Simulation summary

silicon (100)-(2×1) with a single chlorine on each dimer atom, etch step (*Si)SiCl3 → *SiCl + SiCl2(g) (SiCl2 leaving; once the site has reacted with 2 Cl2; Ge in place of one of the site's Si neighbours), surface unit cell of 1.18 nm²; transition-state theory on RPBE//r2SCAN+rVV10 (remark: r2SCAN+rVV10 missed its lab check on barriers; includes the strain of a crowded layer); lg(k/s⁻¹) for passage over the barrier at 25 °C: 2.0; lg(k/s⁻¹) for passage over the barrier at 250 °C: 6.7; lg(k/s⁻¹) for passage over the barrier at 600 °C: 9.3
a-SiO2 surface, OH coverage 4.1 nm⁻², reaction O-H* + (O)2Zr(C5H5)(NMe2)* → (O)3Zr(C5H5)* + HNMe2 (later ligand exchange; following O-H* + ZrCp(NMe2)3 → O-Zr(C5H5)(NMe2)2* + HNMe2 and then O-H* + O-Zr(C5H5)(NMe2)2* → (O)2Zr(C5H5)(NMe2)* + HNMe2; the grafted Zr is bonded to two O of the surface), surface cell area 1.45 nm²; transition-state theory on rev-vdW-DF2//r2SCAN+rVV10 (remark: r2SCAN+rVV10 missed its lab check on barriers; may be largely strain; one patch of a glass that a learned potential made); log10[k(100 °C)/s⁻¹]: 11.7; log10[k(200 °C)/s⁻¹]: 11.9; log10[k(300 °C)/s⁻¹]: 12.0; log10[k(400 °C)/s⁻¹]: 12.1
otherwise Cl-covered Si(001)-2×1 with rebonded SB steps, reaction Br* + H* → HBr(g) (recombinative desorption) at two neighbouring rebonded atoms at a step's foot (Si-Br and Ge-H), 4.73 nm² cell; transition-state theory on rev-vdW-DF2//r2SCAN+rVV10 (remark: r2SCAN+rVV10 missed its lab check on barriers; the products lie above the transition state; the saddle may be that of another motion); log10[k(400 °C)/s⁻¹]: -1.1; log10[k(600 °C)/s⁻¹]: 2.4; log10[k(800 °C)/s⁻¹]: 4.6; log10[k(1000 °C)/s⁻¹]: 6.1